Within GAM, rock-salt radium selenide is found to have an atomic volume of 42 Å³/atom.